the surface reaction cyclo[CH2CH2CH2CH2CH2CH2CHCH](ads) → cyclo[CH2CH2CH2CHCH2CH2CHCH](ads) + H(ads) on Ir(111) was studied in rev-vdW-DF2 (remark: not checked against measurements), where its ΔE_rxn (species adsorbed separately) equals -0.03 eV.
Within rev-vdW-DF2 on r2SCAN+rVV10 geometries, the reaction Si-H + H2S → Si-SH + H2 of one molecule with one Si-H bond in a-SiCN:H with 39 at.% H (modeled as Si36N22C28H54) (lowest among the bonds of this kind examined) (remark: the same calculation in r2SCAN+rVV10 missed its lab check on reaction energies; the glass is a bond-switching model) is found to have a ΔE_rxn (vs. free molecule + empty glass, by-product removed to the gas phase, negative = favourable) of -0.83 eV.
Within HSE06-D3(BJ)//r2SCAN+rVV10, the reaction [C5H7O2]* + Hf(OtBu)4 → OtBu* + [C5H7O2]Hf(OtBu)3* (Hf(OtBu)4 = tetrakis(tert-butoxo)hafnium) at a full inhibitor layer of acetylacetone (enol) (bound by Hacac + OH* → C5H7O2* + H2O; 3.3 per nm²) on amorphous HfO2 with 6.7×10¹⁴ OH/cm² (A = 1.19 nm² per cell) (remark: not checked against measurements; a product has no bond to the surface, and might desorb; one patch of a glass that a learned potential made) is found to have a ΔE_r for forming the adsorbed products from the non-interacting reactants of -0.86 eV.
The reaction MoO2Cl2 → MoOCl2* + O* (dissociative adsorption) on Ru(0001) surface, no adsorbates or surface termination groups (A = 1.01 nm² per surface cell) was studied in rev-vdW-DF2//r2SCAN+rVV10 (remark: not checked against measurements; other bonds change too), where its reaction energy with the separated reactants as the zero of energy, to the product equals -3.12 eV.
Within ωB97M-V//r2SCAN+rVV10, the etch step *ZnF2 + *O + HF(g) + H2O(g) → *ZnF2-F + *O-H + H2O(g) (HF splitting its H-F bond over ZnF2 and O, with H2O as the proton's relay) on fluorinated wurtzite ZnO(0001), with 5.6 bridging F per nm² (surface area of 1.08 nm² per cell) (remark: not checked against measurements; other bonds change too; the polar slab has an unscreened field; the product isn't quite the equation's) is found to have an energy change of reaction, separated reactants to products after desorption of -0.76 eV, a reaction energy before product desorption, relative to the separated reactants of -1.87 eV and a desorption energy (E_des) of the gas-phase product of 1.11 eV.
The ligand transfer F* + HCOOH → HCOO* + HF, which hands HCOO to the added Al atom (originally bonded to 5 F) on α-AlF3 (01-12) surface with one additional AlF3 unit on it (surface area of 1.92 nm² per cell) was studied in ωB97M-V//r2SCAN+rVV10 (remark: not checked against measurements; the product has a lower form), where its energy change of reaction, separated reactants to products after desorption equals 0.51 eV and its desorption energy (E_des) of the gas-phase product equals 1.48 eV.
Within ωB97M-V//r2SCAN+rVV10, the reaction O-H* + Ru(dmbd)(CO)3 → O-Ru(CO)3(dmbd·H)* (Ru(dmbd)(CO)3 = tricarbonyl(2,3-dimethylbutadiene)ruthenium) on hydroxylated monoclinic ZrO2(-111), with 4.5 bridging OH per nm² (1.33 nm² cell) (remark: not checked against measurements) is found to have a ΔE_r for forming the adsorbed products from the non-interacting reactants, with the surface annealed of -0.36 eV.
Within r2SCAN+rVV10, the reaction Ge-H* + SnCl4 → Ge-SnCl3* + HCl on Ge(100) (2×1) reconstructed surface with every dimer atom capped by one H (A = 1.28 nm² per cell) (remark: not checked against measurements) is found to have a ΔE_r for non-interacting reactants going to non-interacting products of -0.54 eV.
Within r2SCAN+rVV10, the reaction Si-O + HCl → Si-Cl + H-O of one molecule with one Si-O bond in amorphous Si2N2O (mean over 3 typical bonds) (remark: this method missed its lab check on reaction energies; a learned potential made the glass; many such bonds gave no path; at some sites the attacked bond doesn't fully break) is found to have an E(product) − E(empty glass) − E(free molecule) of 1.42 eV.
Within ωB97M-V//r2SCAN+rVV10, the reaction NH2* + phenol → OPh* + NH3 on amorphous Si3N4 surface with 4.3 NH2 nm⁻² and 4.3 NH nm⁻² (A = 1.16 nm² per cell) (remark: not checked against measurements; its edge-sharing tetrahedra may be unusually reactive; one patch of a glass that a learned potential made; the slab has a lower form) is found to have a ΔE_r for forming the adsorbed products from the non-interacting reactants of -1.28 eV, a ΔE_r for non-interacting reactants going to non-interacting products of -0.78 eV and a product desorption energy of 0.51 eV.
the reaction acac* → CH3C(CH)O* + CH3CO* on Al/Rh-terminated RhAl(110) (acac: acetylacetonate) was studied in optB88-vdW//rev-vdW-DF2 (remark: not checked against measurements), where its ΔE_rxn (species adsorbed separately) equals 0.06 eV.
Within RPBE//rev-vdW-DF2, the reaction Ni(Me-amd)* → Ni* + Me-amd* on Al/Ni-terminated NiAl(110) precovered with 5.3 Al(CH3) per nm² (0.94 nm² cell, Me-amd: N,N'-dimethylacetamidinate) (remark: this method puts whole depositions too far uphill; an adsorbed state may be short-lived) is found to have a ΔE_rxn (species adsorbed separately) of -0.66 eV.
The reaction Si-H + HF → Si-F + H2 of one molecule with one Si-H bond in amorphous silicon nitride with excess silicon and 13 at.% incorporated H (SiN:H, simulated as Si52N56H16) (single representative site, d(Si–H) = 1.48 Å, attacked Si coordination: 1 H + 3 N, leaving H coordination: 1 Si) was studied in r2SCAN+rVV10 (remark: this method missed its lab check on reaction energies; the glass is a bond-switching model), where its ΔE_rxn (vs. free molecule + empty glass, by-product removed to the gas phase, negative = favourable) equals -1.52 eV.
Within r2SCAN on r2SCAN+rVV10 geometries, the reaction Si-H + HF → Si-F + H2 of one molecule with one Si-H bond in amorphous SiC:H with a hydrogen content of 42 at.% (simulation cell Si40C44H60) (single representative site, d(Si–H) = 1.48 Å, attacked Si coordination: 1 H + 3 C, leaving H coordination: 1 Si) (remark: the same calculation in r2SCAN+rVV10 missed its lab check on reaction energies; the glass is a bond-switching model) is found to have a ΔE_rxn (vs. free molecule + empty glass, by-product removed to the gas phase, negative = favourable) of -1.26 eV.
Within optB88-vdW//rev-vdW-DF2, the reaction H2* → 2 H* on Ni/Si-terminated NiSi(111) precovered with 10.4 Si per nm² (1.16 nm² cell) (remark: not checked against measurements) is found to have a ΔE_rxn (species adsorbed separately) of -1.27 eV.
TiH(NH2)(a) → Ti(NH2)(a) + H(a) on TiN(100)-N/Ti was studied in rev-vdW-DF2 (remark: this method puts whole depositions too far uphill), where its ΔE_rxn (species adsorbed separately) equals 1.38 eV.